Simulation summary

We ran GGA-PBEsol on Al4TeSeP2 (#42) and found that its atomic volume is 20.8 Å^3/atom.